Q: What does HSE give for CsRb2Ag3As2 (R-3m) (-3% biaxial strain in the (0001) plane)?
A: The electron effective mass m* is 0.30 m₀.